Computed values

Q: What does ωB97X-D3(BJ) give for gaseous CoCl2(PMe3)⁻ (triplet, anion of: dichloro(trimethylphosphine)cobalt)?
A: The shortest Co-Cl distance (center to ligand) is 2.257 Å, the longest Co-Cl distance (center to ligand) is 2.305 Å, the Co-P distance is 2.202 Å, the Cl-Co-Cl angle is 143 degrees, the smallest Cl-Co-P angle is 97 degrees and the largest Cl-Co-P angle is 120 degrees.

Task: estimate the ωB97X-D3(BJ) result for gaseous CoCl2(AsH3)⁻ (triplet, anion of: (arsine)dichlorocobalt).
Answer: shortest Co-Cl distance (center to ligand) 2.245 Å, longest Co-Cl distance (center to ligand) 2.266 Å, Co-As distance 2.354 Å, smallest As-Co-Cl angle 99 degrees, largest As-Co-Cl angle 110 degrees and Cl-Co-Cl angle 151 degrees